Calculated properties

rhombohedral Ga₂Nb₃W₃ in R32, rhombohedral; r²SCAN; ΔHf -0.10 eV/atom
monoclinic Se₄TeZr in C2/m, monoclinic; r²SCAN+D3(BJ); ΔHf -0.77 eV/atom
WHg2TlF6 in Immm; HSE (remark: doubtful: it includes the strain energy of another functional's geometry); ΔHf -1.89 eV/atom
triclinic AgBSe₂ in P1̄, triclinic; r²SCAN+D3(BJ); ΔHf -0.05 eV/atom
orthorhombic Ca₃Zn₄ in Immm, orthorhombic; LDA (remark: doubtful: it includes the strain energy of another functional's geometry); ΔHf -0.22 eV/atom
Ca2Pt2SiGe in P21; BEEF-vdW; ΔHf -0.87 eV/atom
orthorhombic Ag₃BiTe₄ in Pmn2₁, orthorhombic; r²SCAN; ΔHf -0.04 eV/atom
orthorhombic CoIr₂Pt₃ in Cmmm, orthorhombic; MACE-MPA-0 (machine-learned potential); ΔHf 0.05 eV/atom
thortveitite-type Ge₂In₂O₇ in C2/m, monoclinic; r²SCAN; ΔHf -1.87 eV/atom
rhombohedral Cu₃Fr₃Sb₂ in R3̄m, rhombohedral; PET-MAD-S 1.6 (machine-learned potential); ΔHf -0.25 eV/atom
monoclinic BaCrCuTe₃ in P2₁/m, monoclinic; r²SCAN+rVV10 (remark: doubtful: it includes the strain energy of another functional's geometry); ΔHf -0.89 eV/atom
orthorhombic Co₄Ge₂Hf₃Si₂ in Immm, orthorhombic; r²SCAN+rVV10 (remark: doubtful: it includes the strain energy of another functional's geometry); ΔHf -0.70 eV/atom
orthorhombic Ag₄CaP₂ in Cmmm, orthorhombic; r²SCAN; ΔHf -0.35 eV/atom
orthorhombic CdCuSi₂Ti₃Zn₂ in Amm2, orthorhombic; PET-MAD-S 1.6 (machine-learned potential); ΔHf -0.32 eV/atom
tetragonal Hf₃N₅Ti₂ in I4/mmm, tetragonal; PET-OMAD-S (machine-learned potential); ΔHf -1.93 eV/atom
NbCo3NiAg in R3m; GGA-PBEsol; ΔHf -0.05 eV/atom
tetragonal Hf₄MgN₅ in I4/m, tetragonal; GGA-PBEsol; ΔHf -1.78 eV/atom
orthorhombic AgBa₂Sr in Pnma, orthorhombic; LDA (remark: doubtful: it includes the strain energy of another functional's geometry); ΔHf -0.09 eV/atom
tetragonal AtLaO in P4/nmm, tetragonal, nanosheet, number of layers: 1; r²SCAN+D3(BJ); ΔHf -3.09 eV/atom
monoclinic Cs₃GaO₆Tl₂ in C2/m, monoclinic; GGA-PBEsol; ΔHf -1.19 eV/atom
tetragonal Nb₄RhTa₃ in P4/mmm, tetragonal; r²SCAN; ΔHf -0.13 eV/atom
wadsleyite (Mg2SiO4) in Imma; r²SCAN; ΔHf -3.09 eV/atom; vs experiment: formation enthalpy = -2139 kJ/mol, or -3.1676 eV/atom (wadsleyite, 298 K)
tetragonal Cd₄MgO₅ in I4/m, tetragonal; optPBE-vdW; ΔHf -1.51 eV/atom
orthorhombic LaRhSi₂ in Cmcm, orthorhombic; SOGGA (remark: doubtful: it includes the strain energy of another functional's geometry); ΔHf -1.02 eV/atom